bare Cu(100), O atom (bonded to H and C) of intact adsorbed acetic acid, coverage 0.99 per nm² | RPBE ΔSCF on r2SCAN+rVV10 geometries (remark: not checked against measurements) | O 1s BE shift (adsorbate-free surface WF added, ref. O bound to H and C in AcOH gas) -2.06 eV
hydroxylated m-HfO2(-111) (2.3 terminal OH nm⁻², 2.3 bridging OH nm⁻²), reaction O-H* + Mn(EtCp)2 → O-Mn(EtCp)* + EtCpH (first ligand exchange), periodic surface cell, 1.31 nm² | HSE06-D3(BJ)//r2SCAN+rVV10 (remark: not checked against measurements) | product desorption energy 0.60 eV
splitting of surface-bound SiH4 into adsorbed SiH3 and one hydrogen adatom on the silicon-terminated (10-12) face of NbSi2 precovered with 16.3 fluorine atoms per square nanometer, cell cross-section 1.53 nm^2 | r2SCAN+rVV10//rev-vdW-DF2 (remark: the same calculation in rev-vdW-DF2 missed its lab check on clean surfaces' barriers; the surface itself rearranges; it may split as it lands; the layer has a lower arrangement that the search missed; the layer rearranges into a higher form than its reference, and a lower one may exist; may include a further rebuilding of the surface) | energy barrier for the surface reaction from the adsorbed initial state 1.58 eV
m-ZrO2, Y-N pair (Y_Zr–N_O), charge +3, spin 1/2, on the O site with 3 Zr at a mean 2.09 Å, about C1 symmetry, nucleus: Zr with 6 O at 2.07 to 2.20 Å and 1 N at 2.42 Å, 2.42 Å from the atom with the most spin | DD-PBE0 on HSE06 geometries (remark: the isotropic part is numerically unsure by about 3 MHz; the isotropic part lacks core polarization) | isotropic ⁹¹Zr HFCC 6.57 MHz